r2SCAN+rVV10 with HSE06 band edges predicts that Fm-3m Ag(111) on F-43m BeS(110) (remark: this method failed a lab check: a barrier's change between two metals on one substrate) has an electron barrier of 1.34 eV and a hole barrier of 2.74 eV.
r2SCAN+rVV10 with HSE06 band edges predicts that Im-3m Na(110) on Fd-3m Ge(100), fit 3 (remark: this method failed a lab check: a barrier's change between two metals on one substrate) has an electron barrier of 0.639 eV and a hole barrier of 0.0316 eV.
r2SCAN+rVV10 with HSE06 band edges predicts that Fm-3m Co2FeAl(110) on Pnma CaZrO3(100) (remark: this method failed a lab check: a barrier's change between two metals on one substrate) has an electron barrier of 1.66 eV and a hole barrier of 3.98 eV.
r2SCAN+rVV10 with HSE06 band edges predicts that TaN(10-10) [P-6m2]/MgO(100) (remark: this method failed a lab check: a barrier's change between two metals on one substrate) has an electron barrier of 3.71 eV and a hole barrier of 2.98 eV.
r2SCAN+rVV10 with HSE06 band edges predicts that hexagonal NbN(10-10)/SrSnO3(010) (remark: this method failed a lab check: a barrier's change between two metals on one substrate) has an electron barrier of 1.26 eV and a hole barrier of 2.32 eV.
r2SCAN+rVV10 with HSE06 band edges gives CuAl2(110)/AlPO4(0001) (remark: this method failed a lab check: a barrier's change between two metals on one substrate) an electron barrier of 2.67 eV and a hole barrier of 5.17 eV.
r2SCAN with HSE06 band edges predicts that Au on CdSe(10-10) (remark: this method failed a lab check: a barrier's change between two contacts on one III–V crystal; this method failed a lab check: a barrier's change between two nitrides or other such compounds on Si or Ge) has an electron barrier of 0.412 eV and a hole barrier of 1.00 eV. Experiment gives Au on CdSe a Schottky barrier for electrons of 0.49 eV (300 K, vacuum cleaved, photoresponse).
r2SCAN with HSE06 band edges predicts that the Os/InGaAs2(110) interface (remark: this method failed a lab check: a barrier's change between two contacts on one III–V crystal; this method failed a lab check: a barrier's change between two nitrides or other such compounds on Si or Ge) has an electron barrier of -0.568 eV and a hole barrier of 1.09 eV.
r2SCAN+rVV10 with HSE06 band edges predicts that TmIn3(100)/ZnSiN2(010) (remark: this method failed a lab check: a barrier's change between two metals on one substrate; 4f levels left out) has an electron barrier of 2.19 eV and a hole barrier of 2.69 eV.
r2SCAN+rVV10 with HSE06 band edges gives PtCoO2(0001)/hexagonal BN(0001) (remark: this method failed a lab check: a barrier's change between two metals on one substrate) an electron barrier of 2.41 eV and a hole barrier of 3.11 eV.
r2SCAN+rVV10 with HSE06 band edges predicts that LuS(100)/CdF2(111) (remark: this method failed a lab check: a barrier's change between two metals on one substrate) has an electron barrier of 0.0471 eV and a hole barrier of 5.18 eV.
r2SCAN+rVV10 with HSE06 band edges predicts that K(111)/CdCl2(0001) (remark: this method failed a lab check: a barrier's change between two metals on one substrate) has an electron barrier of -0.0369 eV and a hole barrier of 4.90 eV.